Simulation summary

When interstitial O at the coincidence interface of Si-terminated CoSi2(111) with bcc Ta(110) (Γ = 1/1.22 atoms/nm², 5:8 interface supercell, twisted by 24.7°, Ta lattice strained 0.5% and -1.5%) is calculated with r2SCAN meta-GGA (remark: this method missed its lab check; an idealized interface, with no sites tried inside the Ta; the conductor would break within itself first), the Rice-Wang ΔW_sep per solute, solute retained on the cleaved CoSi2 surface (< 0 embrittling) is 1.29 eV and the change in interfacial work of separation ΔW_sep per area, solute on the CoSi2 side after fracture is 0.17 J/m^2. When N at the Σ9 (114)[1-10] symmetric tilt grain boundary in fcc Ir (one solute atom per 1.25 nm²) is calculated with GGA-PBEsol (remark: only its sign in r2SCAN was checked against measurements; the parted cell's thin grains changed as it relaxed), the effect of solute on work of separation, per solute atom, Rice-Wang (positive = cohesion-enhancing, negative = embrittling), ground-state solute site on either fracture surface is -1.83 eV. We ran RPBE on interstitial C at the metastable form of the coincidence interface of Si-terminated NiSi2(111) with N-terminated TiN(111) (solute coverage 1 atom per 0.88 nm², 7:12 coincidence cell, 10.9° rotation, TiN strained -2.8% and -2.8%) (remark: the same calculation in r2SCAN missed its lab check; an idealized interface, with no sites tried inside the TiN; the clean interface may be only metastable; the conductor would break within itself first; the fracture surfaces are metastable) and found that its Rice-Wang ΔW_sep per solute, solute retained on the cleaved TiN surface (< 0 embrittling) is -0.87 eV. When S_Si at the CoSi2(111)/Ru(0001) coincidence interface (Si-terminated CoSi2) (Γ = 1/0.86 atoms/nm², 7:13 interface supercell, twisted by 5.2°, Ru lattice strained 2% and 2%) is calculated with RPBE (remark: the same calculation in r2SCAN missed its lab check; an idealized interface, with no sites tried inside the Ru; the conductor would break within itself first), the Rice-Wang change in cleavage work per impurity atom (negative when embrittling), impurity left on the Ru side of the cleaved interface is -2.00 eV. We ran rev-vdW-DF2 on interfacial W in the Ru(0001)/two-layer graphene coincidence supercell (one solute atom per 0.82 nm², matched at 13:16 surface cells, rotated by 13.9°, graphene strained by -1% and -1%) (remark: the same calculation in r2SCAN missed its lab check; an idealized interface, with no sites tried inside the graphene) and found that its Rice-Wang work-of-separation change ΔW_sep per segregated atom ending up on the exposed graphene (positive if strengthening) is 8.66 eV. When Ti substituting for Co at the coincidence interface of Si-terminated CoSi2(111) with β-Si3N4(0001) (solute coverage 1 atom per 0.49 nm², 4:1 coincidence cell, 0° rotation, Si3N4 strained -1.2% and -1.2%) is calculated with GGA-PBEsol (remark: the same calculation in r2SCAN missed its lab check; an idealized interface, with no sites tried inside the Si3N4; the fracture surfaces are metastable), the Rice-Wang ΔW_sep per solute, solute retained on the cleaved CoSi2 surface (< 0 embrittling) is 0.12 eV. When magnesium at the Σ3 (112)[1-10] symmetric tilt grain boundary in fcc rhodium (solute concentration at the boundary of 1 atom/0.71 nm²) is calculated with RPBE (remark: only its sign in r2SCAN was checked against measurements), the effect of solute on work of separation, per solute atom, Rice-Wang (positive = cohesion-enhancing, negative = embrittling), ground-state solute site on either fracture surface is -0.51 eV. We ran RPBE on Si at the Σ13 (431)[-111] symmetric tilt grain boundary in bcc Mo (one solute atom per 1.01 nm²) (remark: only its sign in r2SCAN was checked against measurements) and found that its effect of solute on work of separation, per solute atom, Rice-Wang (positive = cohesion-enhancing, negative = embrittling), ground-state solute site on either fracture surface is -0.71 eV. We ran RPBE on Mn at the fcc Cu Σ9 (114)[1-10] symmetric tilt GB (solute concentration at the boundary of 1 atom/1.08 nm²) (remark: only its sign in r2SCAN was checked against measurements) and found that its change in Griffith work of interfacial separation per solute atom (Rice-Wang, negative if embrittling), solute kept at the site where cleavage finds it is 0.16 eV. We ran GGA-PBEsol on Cl occupying a Ni site at the coincidence-site-lattice Σ9 (221)[1-10] symmetric tilt boundary in CsCl-type NiAl (solute concentration at the boundary of 1 atom/0.74 nm²) (remark: not checked against measurements; the fracture surfaces are metastable; a lower, rearranged form isn't counted; the cut leaves faces that lie above the crystal's plain ones) and found that its change in Griffith work of interfacial separation per solute atom (Rice-Wang, negative if embrittling), solute kept at the site where cleavage finds it is -4.35 eV. We ran r2SCAN meta-GGA on Ru substituting for Sc at the Σ5 (210)[001] symmetric tilt grain boundary in L12 Al3Sc (one solute atom per 1.12 nm²) (remark: not checked against measurements) and found that its effect of solute on work of separation, per solute atom, Rice-Wang (positive = cohesion-enhancing, negative = embrittling), ground-state solute site on either fracture surface is -0.51 eV, its change in ideal work of separation per area, solute in its most stable free-surface site on either side is -0.07 J/m^2 and its surface binding energy of the solute with respect to a substitutional site in bulk Al3Sc, most stable site on either fracture surface, negative for binding is -1.24 eV. We ran GGA-PBEsol on Zn at the coincidence interface of Cu(111) with Ta-terminated WC-type TaN(0001) (one solute atom per 0.66 nm², matched at 4:3 surface cells, rotated by 30°, TaN strained by -0.6% and -0.6%) (remark: the same calculation in r2SCAN missed its lab check; an idealized interface, with no sites tried inside the TaN; the conductor would break within itself first) and found that its Rice-Wang change in cleavage work per impurity atom (negative when embrittling), impurity left on the Cu side of the cleaved interface is -0.23 eV. When Cu at the Σ7 (0001) twist GB in hcp Ru (solute concentration at the boundary of 1 atom/1.33 nm²) is calculated with RPBE (remark: only its sign in r2SCAN was checked against measurements), the effect of solute on work of separation, per solute atom, Rice-Wang (positive = cohesion-enhancing, negative = embrittling), ground-state solute site on either fracture surface is -0.32 eV. When the Σ3 [1-10](112) symmetric tilt grain boundary in RuAl of CsCl type, doped with F on an interstitial site (solute concentration at the boundary of 1 atom/0.87 nm²) is calculated with r2SCAN meta-GGA (remark: not checked against measurements; the host has moments that may be an artifact), the effect of solute on work of separation, per solute atom, Rice-Wang (positive = cohesion-enhancing, negative = embrittling), ground-state solute site on either fracture surface is -3.82 eV, the change in ideal work of separation per area, solute in its most stable free-surface site on either side is -0.70 J/m^2 and the E(solute at its most stable site on either fracture surface) − E(solute on an interstitial site in bulk RuAl) is -5.22 eV. We ran r2SCAN meta-GGA on P substituting for Si at the coincidence interface of C54 TiSi2(001) with Si-terminated 3C-SiC(111) (one solute per 0.59 nm² of interface, 3:7 surface-cell match, rotation angle 10.7°, SiC under 1.6% and 1% in-plane strain, a shortest, c longest) (remark: this method missed its lab check; an idealized interface, with no sites tried inside the SiC) and found that its Rice-Wang ΔW_sep per solute, solute retained on the cleaved TiSi2 surface (< 0 embrittling) is -0.49 eV and its change in interfacial work of separation ΔW_sep per area, solute on the TiSi2 side after fracture is -0.13 J/m^2. We ran RPBE on Ni on the Si site at the Σ11 (113)[1-10] symmetric tilt grain boundary in fluorite CoSi2 (solute concentration at the boundary of 1 atom/0.94 nm²) (remark: not checked against measurements; the fracture surfaces are metastable) and found that its effect of solute on work of separation, per solute atom, Rice-Wang (positive = cohesion-enhancing, negative = embrittling), ground-state solute site on either fracture surface is -0.23 eV.